DFT results

* N3S3Cl3 in P2_1/m: HSE06+D3 ΔHf 0.2 eV atom⁻¹
* MgSc2ON2 in P2_1/m: AFQMC on cohesion (against r²SCAN) auxiliary-field quantum Monte Carlo correction to the cohesive energy -0.07 eV atom⁻¹